{"compound": "wurtzite-derived Zn2PN3", "system": "Sn atom occupying a Zn lattice site, substitution level 1/12", "method": "HSE06", "substitution energy E_sub [eV]": 4.07}
{"compound": "Al5N3O3", "space_group": "Pmm2", "system": "P atom occupying an O lattice site (2-fold site), substitution level 1/12", "method": "AM05", "remark": "doubtful: it includes the strain energy of another functional's geometry", "substitution energy E_sub [eV]": 5.81}
{"compound": "In3Al2P3Sb2", "space_group": "Cm", "system": "Si substituting for P (site 3 of 3), 1 in 9", "method": "r2SCAN+D3(BJ)+SOC", "remark": "doubtful: it includes the strain energy of another functional's geometry", "substitution energy E_sub [eV]": 1.80}
{"compound": "Ti8CN4", "space_group": "P-4m2", "system": "Hf atom occupying a Ti lattice site (site 4 of 4), substitution level 1/16", "method": "MACE-MPA-0 (machine-learned potential)", "substitution energy E_sub [eV]": 0.10}
{"compound": "Ba2Pt3Ga", "space_group": "Pmm2", "system": "Si atom occupying a Ga lattice site, substitution level 1/4", "method": "PBEsol", "substitution energy E_sub [eV]": -0.39}
{"compound": "CaLaPt4", "space_group": "F-43m", "system": "Ni substituting for Pt, 1 in 16", "method": "HSE06", "substitution energy E_sub [eV]": 1.16}
{"compound": "Hf3Zr2CN4", "space_group": "I4mm", "system": "P atom occupying a C lattice site, substitution level 1/5", "method": "SOGGA11", "remark": "doubtful: it includes the strain energy of another functional's geometry", "substitution energy E_sub [eV]": 1.95}
{"compound": "TaW3Se5Te3", "space_group": "P3m1", "system": "Cl substituting for Se (site 1 of 5), 1 in 15", "method": "rMS-RPBEl", "remark": "doubtful: it includes the strain energy of another functional's geometry", "substitution energy E_sub [eV]": 1.31}
{"compound": "Zn4SSeTe2", "space_group": "R3m", "system": "Al substituting for Zn (next to 3 S and 1 Te), 1 in 16", "method": "r2SCAN", "remark": "doubtful", "substitution energy E_sub [eV]": 1.01}
{"compound": "SiTe2 (silicon ditelluride)", "space_group": "C2/c", "system": "In atom occupying a Si lattice site, substitution level 1/12", "method": "r2SCAN+D3(BJ)-ATM+SOC", "substitution energy E_sub [eV]": -0.12}
{"compound": "Ti3Si5C8", "space_group": "Cm", "system": "Ge substituting for Si (site 5 of 5), 1 in 10", "method": "TPSS", "remark": "doubtful: it includes the strain energy of another functional's geometry", "substitution energy E_sub [eV]": 1.49}
{"compound": "Mn3RhN", "space_group": "P-4m2", "system": "Co substituting for Rh, 1 in 8", "method": "PBEsol", "substitution energy E_sub [eV]": 0.67}
{"compound": "Sc3GaCN", "space_group": "P-3m1", "system": "W atom occupying a Sc lattice site (next to 3 C), substitution level 1/18", "method": "PET-OMAD-S (machine-learned potential)", "substitution energy E_sub [eV]": -1.30}
{"compound": "In3Ga4AlN8", "space_group": "R3m", "system": "Pb atom occupying an In lattice site (site 2 of 3), substitution level 1/9", "method": "HSE06", "remark": "doubtful: it includes the strain energy of another functional's geometry", "substitution energy E_sub [eV]": 2.65}
{"compound": "thortveitite-type indium disilicate", "system": "Zr atom occupying an In lattice site, substitution level 1/8", "method": "PBEsol", "substitution energy E_sub [eV]": -3.63}
{"compound": "SrVCoP2", "space_group": "I-4m2", "system": "Ni atom occupying a Co lattice site, substitution level 1/5", "method": "HSE06", "remark": "doubtful", "substitution energy E_sub [eV]": -0.99}
{"compound": "AgZn2AlTe4", "space_group": "I-42m", "system": "Ga substituting for Al, 1 in 4", "method": "vdW-DF-cx", "remark": "doubtful: it includes the strain energy of another functional's geometry", "substitution energy E_sub [eV]": 0.34}
{"compound": "PtTe5", "space_group": "Cmmm", "system": "Au substituting for Pt, 1 in 6", "method": "r2SCAN", "substitution energy E_sub [eV]": 0.86}
{"compound": "TaNb5C6", "space_group": "P-3m1", "system": "Si substituting for C (site 3 of 3), 1 in 24", "method": "r2SCAN", "substitution energy E_sub [eV]": 3.26}
{"compound": "Zr3In2Al", "space_group": "P4/mmm", "system": "Zn atom occupying an Al lattice site, substitution level 1/4", "method": "PBEsol", "substitution energy E_sub [eV]": 0.42}
{"compound": "Re3SnS4Te4", "space_group": "R3m", "system": "As atom occupying a S lattice site (next to 3 Re), substitution level 1/16", "method": "PET-OMat-S (machine-learned potential)", "substitution energy E_sub [eV]": 1.04}
{"compound": "CuSn2GaO4", "space_group": "C2/m", "system": "S atom occupying an O lattice site (next to 1 Ga and 3 Sn), substitution level 1/16", "method": "PBEsol", "substitution energy E_sub [eV]": 3.17}
{"compound": "Sn2Pt2S5Se3", "space_group": "P3m1", "system": "Ga atom occupying a Pt lattice site (next to 6 S), substitution level 1/6", "method": "r2SCAN+D3(BJ)", "substitution energy E_sub [eV]": -0.22}
{"compound": "Ca5Au2", "space_group": "P-1", "system": "Sr atom occupying a Ca lattice site (3-fold site), substitution level 1/20", "method": "r2SCAN+SOC", "remark": "doubtful: it includes the strain energy of another functional's geometry", "substitution energy E_sub [eV]": 0.15}
{"compound": "AgAu2InSb2", "space_group": "P-4m2", "system": "Pb atom occupying an Ag lattice site, substitution level 1/4", "method": "PET-OMAD-S (machine-learned potential)", "substitution energy E_sub [eV]": 0.00}
{"compound": "CaYSe2", "space_group": "R-3m", "system": "P atom occupying a Se lattice site, substitution level 1/14", "method": "HSE06", "substitution energy E_sub [eV]": 0.18}
{"compound": "Zr5SnSb2", "space_group": "C2/c", "system": "Zn atom occupying a Sn lattice site, substitution level 1/4", "method": "r2SCAN", "substitution energy E_sub [eV]": 0.02}
{"compound": "SnPt3S4Se4", "space_group": "P-3m1", "system": "P atom occupying a S lattice site (site 1 of 2), substitution level 1/16", "method": "r2SCAN+D3(BJ)", "substitution energy E_sub [eV]": 0.50}
{"compound": "Y2AgCu4Ga3", "space_group": "C222", "system": "Si atom occupying a Ga lattice site (4-fold site), substitution level 1/9", "method": "r2SCAN+SOC", "remark": "doubtful: it includes the strain energy of another functional's geometry", "substitution energy E_sub [eV]": 0.01}
{"compound": "NaCaVO4", "space_group": "Cmcm", "system": "Sn substituting for V, 1 in 4", "method": "PBEsol", "substitution energy E_sub [eV]": 6.78}
{"compound": "BaSiP2O8", "space_group": "C2/m", "system": "As atom occupying a P lattice site, substitution level 1/8", "method": "r2SCAN+D3(BJ)", "substitution energy E_sub [eV]": 4.26}
{"compound": "Zn6STe5", "space_group": "Pm", "system": "Cu atom occupying a Zn lattice site (site 5 of 6), substitution level 1/12", "method": "vdW-DF-cx", "remark": "doubtful: it includes the strain energy of another functional's geometry", "substitution energy E_sub [eV]": 0.98}